First-principles data

| Formula | Space group | System | Functional | Result |
|---|---|---|---|---|
| rhombohedral RhTe (rhodium monotelluride) | R-3m | - | vdW-DF-cx | formation energy -0.14 eV/atom |
| rhombohedral V3Os5CuGe | R3m | - | r2SCAN | volume 13.4 Å³/atom |
| tetragonal Sc2ZnC | P4/nmm | spin-orbit: if heavy | r2SCAN | phonon-limited resistivity at 300 K along the best direction 26.11 μΩ cm; ratio of the highest to the lowest resistivity by direction 32.25; phonon-limited resistivity at 77 K by Ziman's formula in r2SCAN, with any correction for spin-orbit coupling 5.71 μΩ cm; rise of the phonon-limited resistivity with temperature at 300 K in r2SCAN, with any correction for spin-orbit coupling 0.384 % per K; Drude lifetime of the electrons at 300 K in r2SCAN, with any correction for spin-orbit coupling 22.6 fs; plasma energy in r2SCAN, with any correction for spin-orbit coupling 2.37 eV |
| Gd3ScO | Pm-3m | - | r2SCAN | magnetic moment 0.00 μB/atom |
| triclinic K11In(PO4)4 | P1 | - | HSE06 | computed band gap 4.62 eV |
| cubic NiCo2Te4 | Fd-3m | spin-orbit: if heavy | the bands' velocities (r2SCAN, with PBEsol's spin-orbit correction) | plasma energy in r2SCAN 2.24 eV |
| chalcopyrite silver indium telluride | - | temperature: 600, bands: hse06, carriers: holes, doping: 19 | perturbation theory (r2SCAN) | electronic permittivity, as AMSET was given it 9.8 |
| cubic CsAlO2 (cesium aluminate) | Fd-3m | - | r2SCANh, of the electrons alone, at long wavelengths | birefringence 0.000; refractive index 1.734 |
| NiAs-type barium oxide | P63/mmc | - | r2SCAN | volume 20.5 Å³/atom |
| rhombohedral Sc3H2S2 | R-3m | - | r2SCAN | volume 14.0 Å³/atom |
| orthorhombic KIn3Se3 | Pnnm | - | r2SCAN+rVV10 | formation energy -0.82 eV/atom |
| orthorhombic BaMgPt2O6 | C2221 | - | r2SCAN | computed band gap 2.59 eV |